Simulation summary

At the transition-state theory on HSE06-D3(BJ)//r2SCAN+rVV10 level, the etch step (*O)3Si(NH2) + HF(g) → (*O)3SiF + NH3(g) (HF replacing NH2) on α-cristobalite SiO2(101) with 4.9 NH2 per nm² (1.63 nm² supercell) (remark: r2SCAN+rVV10 missed its lab check on barriers; the surface is metastable, as it has a lower form) shows a log₁₀ of the barrier-crossing rate (s⁻¹ per free site) from the gas phase at 250 °C and 1 Torr of -1.4, a log₁₀ of the barrier-crossing rate (s⁻¹ per free site) from the gas phase at 600 °C and 1 Torr of 0.0, a log base 10 of the per-second reaction rate constant of the adsorbed species at 25 °C of -4.3, a log base 10 of the per-second reaction rate constant of the adsorbed species at 250 °C of 2.8 and a log base 10 of the per-second reaction rate constant of the adsorbed species at 600 °C of 6.6.